Simulation summary

* CuAlSnSe<sub>4</sub> [I-4, No. 82]: r2SCAN+rVV10 C<sub>11</sub> 60.5 GPa, C<sub>12</sub> 30.7 GPa, C<sub>13</sub> 33.7 GPa, C<sub>33</sub> 65.3 GPa, C<sub>44</sub> 32.6 GPa, C<sub>66</sub> 34.1 GPa
* NiPd<sub>6</sub>Ga<sub>2</sub> [Fmmm, No. 69]: r2SCAN meta-GGA C<sub>11</sub> 233 GPa, C<sub>12</sub> 158 GPa, C<sub>13</sub> 118 GPa, C<sub>22</sub> 207 GPa, C<sub>23</sub> 150 GPa, C<sub>33</sub> 233 GPa
* Ca<sub>3</sub>SbBO<sub>3</sub> [P6<sub>3</sub>/mmc, No. 194]: r2SCAN meta-GGA C<sub>11</sub> 152 GPa, C<sub>12</sub> 43.3 GPa, C<sub>13</sub> 29.1 GPa, C<sub>33</sub> 106 GPa, C<sub>44</sub> 37.6 GPa
* Co3CuSb12 [R-3]: r2SCAN meta-GGA C<sub>15</sub> 0.8 GPa
* K2ZnBr4 [P21]: r2SCAN+rVV10 C<sub>11</sub> 23.3 GPa, C<sub>12</sub> 8.1 GPa, C<sub>13</sub> 11.5 GPa, C<sub>22</sub> 23.7 GPa, C<sub>23</sub> 8.7 GPa, C<sub>33</sub> 25.6 GPa
* Li<sub>6</sub>Si<sub>2</sub>O<sub>7</sub> [P-42<sub>1</sub>m, No. 113]: r2SCAN meta-GGA C<sub>11</sub> 174 GPa, C<sub>12</sub> 75.9 GPa, C<sub>13</sub> 46.2 GPa, C<sub>33</sub> 127 GPa, C<sub>44</sub> 58.1 GPa, C<sub>66</sub> 94.9 GPa
* Ag<sub>2</sub>PdAlF<sub>6</sub> [P-1, No. 2]: r2SCAN meta-GGA C<sub>44</sub> 18.3 GPa, C<sub>55</sub> 31.1 GPa, C<sub>66</sub> 35.7 GPa, C<sub>14</sub> -6.5 GPa, C<sub>15</sub> -17.3 GPa, C<sub>16</sub> 1.7 GPa
* BaLaZrN<sub>3</sub> [P2<sub>1</sub>/m, No. 11]: r2SCAN meta-GGA C<sub>46</sub> 16.1 GPa
* Au<sub>2</sub>GaAl<sub>6</sub> [Immm, No. 71]: r2SCAN meta-GGA C<sub>11</sub> 157 GPa, C<sub>12</sub> 97.3 GPa, C<sub>13</sub> 49.8 GPa, C<sub>22</sub> 143 GPa, C<sub>23</sub> 73.5 GPa, C<sub>33</sub> 187 GPa
* PdIrTe<sub>4</sub> [P2/m, No. 10]: r2SCAN+rVV10 C<sub>44</sub> 31.8 GPa, C<sub>55</sub> 29.5 GPa, C<sub>66</sub> 26.9 GPa, C<sub>15</sub> -5.8 GPa, C<sub>25</sub> 6.5 GPa, C<sub>35</sub> -25.4 GPa
* Hf<sub>2</sub>AuGa<sub>3</sub> [Cm, No. 8]: r2SCAN meta-GGA C<sub>11</sub> 191 GPa, C<sub>12</sub> 124 GPa, C<sub>13</sub> 69.3 GPa, C<sub>22</sub> 182 GPa, C<sub>23</sub> 136 GPa, C<sub>33</sub> 201 GPa
* Cu<sub>2</sub>Fe<sub>5</sub>(PO<sub>4</sub>)<sub>6</sub> [P-1, No. 2]: r2SCAN+U C<sub>24</sub> 13.4 GPa, C<sub>25</sub> -9.5 GPa, C<sub>26</sub> 0.8 GPa, C<sub>34</sub> -4.0 GPa, C<sub>35</sub> -10.1 GPa, C<sub>36</sub> 3.0 GPa